Computed values

compound, space group, case, method, remark, result
"Hf0.5Zr0.5O2, tetragonal, S.G. P42/nmc, cation sites 3.12% Gd and 3.12% Ta", -, "σ = 0, single SQS configuration, Hf15Zr15GdTaO64", r²SCAN+rVV10, "not checked against measurements; the cell is held, and may deform if free", one third of the trace of the optical dielectric tensor 4.93
monoclinic (P21/c) Hf0.5Zr0.5O2 where Y and Ti occupy 6.25% and 3.12% of the cation sites and compensating vacancies occupy 1.56% of the O sites, -, "σ = 0, single SQS configuration, Zr15Hf14Y2TiO63", DFT-LDA, not checked against measurements, one third of the trace of the optical dielectric tensor 5.11
electron-induced dipolar dissociation of gaseous HNiPr2 into CH3CHNHCH(CH3)2⁺ and CH3⁻, -, parent molecule: diisopropylamine, PBE0-D3(BJ)//ωB97X-D3(BJ), not checked against measurements, thermochemical threshold E_th(0 K) 8.51 eV
Nb-doped 2H-MoSe2 (P63/mmc) with 3.12% of Mo sites substituted (5.0×10²⁰ cm⁻³), -, "layered bulk, neutral dopants in a periodic supercell, undoped r2SCAN+rVV10 lattice parameters, without SOC", r²SCAN on r²SCAN+rVV10 geometries, not checked against measurements; the sampled k-points may miss some valleys, E_V − E_F 0.213 eV; conduction band minimum relative to the Fermi level 1.184 eV
β-Si3N4, -, "C-P pair (C_N–P_Si), charge +1, spin 1/2, on the N site with 3 Si at a mean 1.73 Å, about Cs symmetry, nucleus: C with 1 P at 1.74 Å and 2 Si at 1.84 to 1.85 Å, part of the defect and with the most spin", r²SCAN on HSE06 geometries, in a test radical the isotropic part was over 25% off the all-electron value, carbon-13 contact hyperfine coupling 115 MHz; anisotropic ¹³C HFC A_aniso (A∥ = A_iso + 2A_aniso) 66.2 MHz
homogeneous gas-phase silylation step RhCl(CO)2 + SiH2Cl2 → Rh(SiHCl2)(CO)2 + HCl, -, -, PW6B95-D3(BJ)//ωB97X-D3(BJ), not checked against measurements; a lower saddle may exist, H(TS) − ΣH(isolated starting reactants) at 298 K for step 2 of 2 on the singlet path 1.9 kJ mol⁻¹
Al3Ta, I4/mmm, "Ta on Al's site, the 2b Al site, D022 structure", r²SCAN + defect scattering theory, "not checked against measurements; only the initial slope, as a whole at.% may add far less; may not be converged with the cell's size; spin-orbit coupling would change it", "Δρ_0,avg/c in the dilute limit 80.4 μΩ cm per at.%; specific residual resistivity along the a axis (dilute limit) 93.3 μΩ cm per at.%; specific residual resistivity along the c axis (dilute limit) 54.5 μΩ cm per at.%"
"hydroxylated monoclinic HfO2(-111), with 2.3 terminal OH and 2.3 bridging OH per nm²", -, "C atom (in C7H12HfNO; bonded to H, 2 C and Hf; one of 5 alike) of the adsorbed product of the step O-Hf(C5H5)(NMe2)2* + H2O → O-Hf(C5H5)(NMe2)(OH)* + HNMe2 (earlier: HfCp(NMe2)3 binds at O-H and loses NMe2 as HNMe2), coverage 0.76 per nm²", r²SCAN on r²SCAN+rVV10 geometries, the product may have lower forms, "Bader atomic charge q(C) in the electronic ground state -0.16 e; Bader charge on C in the core-hole state, including the charge of the hole -1.28 e; core-hole-induced increase in the adsorbate's Bader electron count (overestimates CT) 0.19; spread of initial-state C 1s binding-energy shifts over like sites (maximum minus minimum) 0.09 eV"
bixbyite In2O3, -, "In vacancy, charge -2, spin 1/2, on the In site with 6 O at a mean 2.19 Å, about C1 symmetry, nucleus: In with 6 O at 2.15 to 2.20 Å, 2.2 Å from the atom with the most spin", DD-PBE0 on HSE06 geometries, this charge is never the stable one; the isotropic part lacks core polarization, Fermi contact hyperfine parameter a of ¹¹⁵In -160 MHz; ¹¹⁵In dipolar hyperfine coupling T (A∥ = A_iso + 2T) -0.72 MHz
reaction MoH(Cp)* → MoH* + (Cp)* on Mo(111), -, -, harmonic transition-state theory on optB88-vdW//rev-vdW-DF2, the same calculation in rev-vdW-DF2 missed its lab check on barriers, "log10(k_1/s⁻¹), forward step, T = 200 °C 2.7; log10(k_1/s⁻¹), forward step, T = 300 °C 4.4; log10(k_1/s⁻¹), forward step, T = 400 °C 5.6; base-10 logarithm of the per-site reverse rate constant in s⁻¹ at 300 °C and unit coverages 6.4"
the aqueous cleavage of the Si-N bond of Si(NH2)3-N(CH3)SiH3 (a cluster model of SiCN) by water (helped by H3PO4), -, "3 further explicit waters, etchant at 1 mol/L, associative path", LC-ωPBE-D3(BJ)/SMD//B3LYP-D4, this method missed its lab check, "Gibbs energy of the eighth intermediate relative to the separated reactants (adduct, 25 °C) -50.4 kJ/mol; ΔG of the product complex vs. separated reactants (25 °C) -101.6 kJ mol⁻¹"
unsupported 6-cation-layer (001) slab cleaved from ferroelectric o-Hf0.5Zr0.5O2 (Pca21), -, "polar axis: c, cation order: alternating Hf/Zr planes, HF uptake per face: 1 per 26 Å² cell, face labels: by as-cut polarization", HSE06 on r²SCAN+rVV10 geometries, "not checked against measurements; the film left that phase as it relaxed, and what it became depends on the search", "slab energy in excess of the bulk crystal and free HF at 0 K, divided by the total area of both surfaces 0.347 J m⁻²; energy with respect to the bulk monoclinic (P21/c) phase and isolated HF at 0 K 162.5 meV per cation"